DFT results

Task: estimate the RPBE//r2SCAN+rVV10 result for the reaction O-SiH3* + glycol → O-SiH2(OCH2CH2OH)* + H2 (co-reactant's ligand exchange; following O-H* + SiH3(NiPr2) → O-SiH3* + HNiPr2; the grafted Si is bonded to one O of the surface) on α-cristobalite SiO2(101) with 4.9 single silanols per nm² (1.63 nm² cell) (remark: not checked against measurements).
Answer: adsorption energy before reaction (negative if bound) -0.23 eV, reaction energy (from the separated reactants to the separated products) -0.93 eV, reaction energy (from the separated reactants to the separated products, at the best site found) -0.85 eV, reaction energy (from the separated reactants to the adsorbed products, before desorption) -0.91 eV and desorption energy of the gaseous product -0.02 eV

Task: estimate the r2SCAN+rVV10 result for the etch step (*Si)2(*SiH)Si• + NF3(g) → (*Si)2(*SiH)SiF + NF2(g) (the dangling bond taking F from NF3) on Si(100)-2×1 with the dangling bond of every dimer atom saturated by one H (cell area 1.18 nm²) (remark: not checked against measurements).
Answer: adsorption energy before reaction (negative if bound) -0.17 eV, reaction energy (from the separated reactants to the separated products) -3.25 eV, reaction energy (from the separated reactants to the adsorbed products, before desorption) -3.43 eV and desorption energy of the gaseous product 0.18 eV

Q: What does r2SCAN+rVV10 give for the reaction H2Se(g) → SeH* + H* (dissociative adsorption) at the two atoms of one dimer (bare Ge and bare Ge) on 2×1 reconstruction of the clean Ge(001) surface (2.56 nm² supercell) (remark: not checked against measurements)?
A: The adsorption energy before reaction (negative if bound) is -0.87 eV and the reaction energy (from the separated reactants to the product) is -1.95 eV.